At the level of a mean-field microkinetic model on optB88-vdW//rev-vdW-DF2 (worse than guessing on published processes), Ni deposition on an Ni(111) substrate by thermal ALD with sequential exposures to Ni(CO)4 and then CH3OH (doses: 10 Pa for 2 s then 100 Pa for 10 s, with 5 s purges) (remark: this model missed its lab check; the model has no sink for the precursor's carbon, so any that stays limits growth; unlimited, CVD-like growth from an endless supply of gas, with solid C favoured) shows a net Ni growth per cycle (100 °C) of 10 atoms/nm², a net Ni growth per cycle (200 °C) of 5400 atoms/nm², a net Ni growth per cycle (300 °C) of 160000 atoms/nm² and a net Ni growth per cycle (400 °C) of 160000 atoms/nm².